(111)-oriented polar orthorhombic Hf₀.₅Zr₀.₅O₂ (space group Pca2_1) between short-circuited (0001)-oriented ruthenium electrodes, 6 cation planes thick, ordered alloy, hcp Ru strained to fit the film, abrupt single-domain model, polarization counted from cubic fluorite, polarized from bottom to top, with one O vacancy just under cation plane 6 from the bottom (by its place in the cubic fluorite), on a site that is threefold in the bulk, one per 45 Å², neutral cell, planes counted from the interface that the polarization points away from | r2SCAN+rVV10 (remark: not checked against measurements) | cation–anion polar displacement along the film normal in cation plane 1 0.13 Å | cation–anion polar displacement along the film normal in cation plane 2 0.16 Å | cation–anion polar displacement along the film normal in cation plane 3 0.15 Å | cation–anion polar displacement along the film normal in cation plane 4 0.15 Å | cation–anion polar displacement along the film normal in cation plane 5 0.14 Å | cation–anion polar displacement along the film normal in cation plane 6 0.42 Å